Computed values

Within HISS, the (11$\bar{2}$0) surface of trigonal Ta$_3$Cu$_2$Al$_3$ (space group P3m1) (thickness t = 6.5 Å) is found to have a work function of 4.46 eV.

The (100) surface of tetragonal TiCoPtGa (space group I$\bar{4}$m2) (thickness t = 5.8 Å) was studied in DFT-LDA, where its work function equals 4.31 eV.

The (010) surface of orthorhombic Pd$_3$Sb$_2$ (space group Ibam) (thickness t = 10.9 Å) was studied in GGA-PBEsol, where its work function equals 4.53 eV.

Within HSE, the (100) surface of TiNi2Al5 (space group I4/mmm) (7.8 Å film) is found to have a work function of 4.54 eV.

Within HSE, the (11$\bar{2}$0) surface of hexagonal Co$_3$NiCu$_2$ (space group P$\bar{6}$m2) (thickness t = 4.9 Å) is found to have a work function of 4.34 eV.

The (11-20) surface of EuCdPb (space group P63mc) (7.5 Å film) was studied in HSE, where its work function equals 3.76 eV.

Within HSE, the (10$\bar{1}$0) surface of hexagonal FeCo$_4$Pt (space group P6/mmm) (thickness t = 6.9 Å) is found to have a work function of 4.18 eV.

Within vdW-DF2, the (10$\bar{1}$0) surface of hexagonal Sr$_2$Au$_3$Al$_6$ (space group P$\bar{6}$2m) (thickness t = 13.7 Å) is found to have a work function of 2.77 eV.

The (100) surface of tetragonal La$_4$SnSe$_3$ (space group I4/mmm) (thickness t = 6.1 Å) was studied in r²SCAN, where its work function equals 2.88 eV.

The (10-10) surface of Y3NiSn5 (space group P-62m) (6.6 Å film) was studied in r²SCAN, where its work function equals 3.19 eV.

The (11$\bar{2}$0) surface of trigonal TaWMo$_2$C$_4$ (space group P3m1) (thickness t = 7.3 Å) was studied in r2SCAN+SOC, where its work function equals 4.34 eV.

Within r2SCAN+D3(BJ), Br$_{\mathrm{S}}$ (site 1 of 2) in a sheet of Zr$_3$S$_5$Te (1-in-20 replacement) (remark: doubtful) is found to have a work function of 4.97 eV.

Within r2SCAN+SOC, the (010) surface of orthorhombic ScPtGa (space group Pnma) (thickness t = 8.7 Å) is found to have a work function of 4.38 eV.

The (100) surface of tetragonal LaSnO (space group P4/nmm) (thickness t = 6.1 Å) was studied in HSEsol, where its work function equals 2.72 eV.

The (010) surface of rhombohedral ordered AlAs$_{0.5}$Sb$_{0.5}$ (space group R$\bar{3}$m) (thickness t = 3.8 Å) was studied in optB88-vdW, where its work function equals 4.89 eV.

A sheet of NbSn2PtS8 (space group P2/m) (1 layer) was studied in DFT-LDA (remark: doubtful), where its work function equals 5.92 eV.

Within optB88-vdW, the (110) surface of tetragonal TiNb$_2$ (space group I4/mmm) (thickness t = 11.5 Å) is found to have a work function of 4.13 eV.

The (110) surface of tetragonal Y$_4$Au$_5$In (space group P4/mmm) (thickness t = 7.5 Å) was studied in HSE, where its work function equals 3.41 eV.

The (110) surface of tetragonal Ca$_5$Zn$_4$Ga (space group P4/mmm) (thickness t = 10.2 Å) was studied in r2SCAN+SOC, where its work function equals 3.07 eV.

The (001) surface of ScNi4As2 (space group P42/mnm) (3.7 Å film) was studied in HSE, where its work function equals 4.84 eV.

The (110) surface of orthorhombic ordered SnS$_{0.5}$SeTe$_{0.5}$ (space group Imm2) (thickness t = 5.4 Å) was studied in N12, where its work function equals 4.42 eV.

The (001) surface of orthorhombic MgRh$_2$Si (space group Cmcm) (thickness t = 14.0 Å) was studied in HSE, where its work function equals 3.87 eV.

The (100) surface of orthorhombic NiAu$_2$CuSn$_2$ (space group Immm) (thickness t = 7.9 Å) was studied in GGA-PBEsol, where its work function equals 4.67 eV.

The (11-20) surface of ZnInF6 (space group R-3) (13.2 Å film) was studied in r2SCAN+rVV10+SOC, where its work function equals 10.27 eV.

Within GGA-PBEsol, a (10$\bar{1}$0)-oriented slab of LuAgSn (~8 Å thick, outermost Ag replaced by Cu) is found to have a work function of 4.55 eV.

Within HISS, the (10$\bar{1}$0) surface of rhombohedral In$_3$Se (space group R$\bar{3}$m) (thickness t = 4.5 Å) (remark: doubtful) is found to have a work function of 4.31 eV.

A (010)-oriented slab of Ag$_2$Cu$_2$TeO$_6$ (~9 Å thick, indexed on the ordered crystal's axes, outermost Cu replaced by Co) was studied in BEEF-vdW (remark: doubtful: the run may have ended in a false, metastable or unconverged electronic or spin state), where its work function equals 5.08 eV.

Within r²SCAN, the (110) surface of TaIrZn2 (space group F-43m) (6.5 Å film) is found to have a work function of 4.58 eV.

Within r2SCAN+SOC, the (110) surface of tetragonal TiTa$_2$Ru$_4$Al (space group P4/mmm) (thickness t = 6.6 Å) is found to have a work function of 4.73 eV.

Within r²SCAN, the (001) surface of tetragonal Hf$_5$N$_4$ (space group I4/m) (thickness t = 9.1 Å) is found to have a work function of 2.84 eV.

Within GGA-PBEsol, the (11$\bar{2}$0) surface of rhombohedral Mn$_2$FeCo (space group R3m) (thickness t = 4.9 Å) (remark: doubtful) is found to have a work function of 4.21 eV.

The (100) surface of orthorhombic SrNiAs$_2$ (space group Cmcm) (thickness t = 8.7 Å) was studied in rMS-RPBEl, where its work function equals 3.36 eV.